4H-silicon carbide, started as P63mc; GFN1-xTB (tight binding); E − E(P3m1) 9.04 meV atom⁻¹
Ti2TaNi2Al11 in P4mm; EAM (force field); bulk elastic modulus 73 GPa
SrPbRu$_2$O$_6$ in Fm-3m, #225, on the lattice of SrCaRu2O6; GGA-PBE; near-Fermi-level density of states (DOS, window half-width ≈ 0.2 eV) 0.455 states/eV per atom; spin polarization near E$_F$ 7.10 %; maximum local spin moment 0.930 μ_B
ordered Ca$_{0.5}$Sr$_{0.5}$TiO$_3$ in P4/mmm, #123; GLLB-SC (remark: doubtful); hole conductivity effective mass (directional harmonic mean) 1.403 mₑ
SrLiSn in P6$_3$/mmc, #194; MACE-MPA-0 (machine-learned potential); ΔH$_f$ -0.53 eV/atom
Y$_2$O$_3$ (yttrium oxide) in R-3c, #167, -2.4% biaxial strain in the (11-20) plane; WC (remark: doubtful); hole conductivity effective mass (directional harmonic mean) 1.642 mₑ
AuHO in Aem2, #39; r2SCAN+D3(BJ); electron band mass 0.72 mₑ
ordered CdS$_{0.5}$Te$_{0.25}$Se$_{0.25}$ in P1, #1; Stillinger-Weber (force field); average volume per atom 27.6 A^3/atom
MoZrV$_2$Si$_4$ in Pmm2, #25; PET-OMat-S (machine-learned potential) (remark: without LO-TO splitting); highest phonon wavenumber at q = 0 (without LO–TO splitting) 419 cm⁻¹
θ-dinickel silicide, at 10 GPa; GGA-PBEsol; near-Fermi-level density of states (DOS, window half-width ≈ 0.2 eV) 0.530 states/eV per atom
PtCo3SiGe3 in Pm; MACE-MPA-0 (machine-learned potential); lowest optical-branch frequency at the BZ center (negative for an imaginary mode) 95.78 cm⁻¹
Ba$_2$ZrNbO$_6$ in P4/mmm, #123; MACE-MPA-0 (machine-learned potential); Hill shear modulus 76.98 GPa; Young's modulus (Voigt–Reuss–Hill average) 197.5 GPa; C$_{11}$ 284.8 GPa; C$_{12}$ 84.88 GPa; C$_{13}$ 86.00 GPa; C$_{33}$ 279.1 GPa
Ba2TiTaO6 in P4/mmm; GGA-PBE; ΔH$_f$ -3.06 eV/atom
ZnSnO$_2$ in P4mm, #99; DFT-LDA; electron band mass 0.47 mₑ
ordered Na$_{0.5}$Li$_{0.5}$S in P6$_3$/mmc, #194, +1.6% uniaxial strain along [1-100]; GGA-PBEsol; average volume per atom 19.2 A^3/atom
beta-silicon nitride, -1.6% uniaxial strain along [0001]; SevenNet-l3i5 (machine-learned potential); ΔE vs. the undeformed cell 4.038 meV atom⁻¹; applied uniaxial stress (σ > 0 for tension) -7.703 GPa
BePbAs$_2$ in R3m, #160; GGA-PBE; near-Fermi-level density of states (DOS, window half-width ≈ 0.2 eV) 0.120 states/eV per atom
WTi$_3$C$_4$ in R-3m, #166, +1.6% biaxial strain in the (10-10) plane, other dimensions held; GGA-PBEsol; near-Fermi-level density of states (DOS, window half-width ≈ 0.2 eV) 0.275 states/eV per atom; ΔE vs. the undeformed cell 10.90 meV atom⁻¹; mean in-plane stress σ$_∥$ (positive = tensile) 10.75 GPa
AgNS$_2$ in Imm2, #44, at 2 GPa; PBE+D3(BJ); average volume per atom 16.4 A^3/atom
HfGeO$_4$ (hafnium germanate) in Cmmm, #65; GGA-PBEsol; electron band mass 0.34 mₑ
YNbO4 in P2/c, +2% biaxial strain in the (010) plane, other dimensions held; GGA-PBEsol; average nearest-neighbor distance ⟨d$_{NN}$⟩ 1.984 Å; minimum first-shell distance around Y 2.345 Å; distance from yttrium to the furthest atom in its first coordination sphere 2.455 Å
GaTe, sheet; r2SCAN+rVV10; electron affinity (EA) 3.74 eV
TiMoS$_4$ in P-6m2, #187, at 6 GPa; DFT-LDA; density of states at the Fermi level 0.303 states/eV per atom
GeBi$_2$Sb$_2$Te$_7$ in P-3m1, #164; DFT-LDA; lowest optical-branch frequency at the BZ center (negative for an imaginary mode) 18.75 cm⁻¹
Na3OCl in Pm-3m, -2% biaxial strain in the (111) plane; DFT-LDA; calculated minimum direct band gap 2.365 eV
W$_3$GeSi$_5$ in Cm, #8, +1.5% uniaxial strain along [010]; PET-OMAD-S (machine-learned potential); average volume per atom 13.8 A^3/atom
In2AlSbAs2 in Imm2; PET-MAD-S 1.6 (machine-learned potential); bulk elastic modulus 54 GPa
RuPd$_2$NiGe$_2$ in P-4m2, #115, +0.5% biaxial strain in the (001) plane; GGA-PBEsol; cell parameter a 3.652 Å; c-axis lattice parameter 6.378 Å; ρ$_{calc}$ 10.11 g/cm3; average nearest-neighbor distance ⟨d$_{NN}$⟩ 2.424 Å; minimum first-shell distance around Ru 2.420 Å; distance from ruthenium to the furthest atom in its first coordination sphere 2.583 Å
ordered AlTe$_{0.5}$Se$_{0.25}$S$_{0.25}$ in P3m1, #156, at 4 GPa; PBE+D3(BJ); volumetric strain -9.458 %
PtMoS$_4$ in P2/m, #10; rev-vdW-DF2; bulk elastic modulus 54 GPa
LaYFe2O6 in P4/mmm; GGA-PBE; magnetic moment per atom 0.57 μB/atom
Cd$_2$ZnSe$_3$ in P3m1, #156; GGA-PBEsol; cell parameter a 4.190 Å; c-axis lattice parameter 10.35 Å; ρ$_{calc}$ 5.562 g/cm3; average nearest-neighbor distance ⟨d$_{NN}$⟩ 2.538 Å